Mg2Cd4Ge2Te3Se5 [No. 156]
functional: r2SCAN
bulk modulus K: 45 GPa

NaAgGaAlO4 [Pc]
functional: r2SCAN+rVV10
bulk modulus K: 105 GPa

AcN [No. 186]
functional: r2SCAN
bulk modulus K: 80 GPa

WC-type ZrS
functional: r2SCAN+rVV10
bulk modulus K: 151 GPa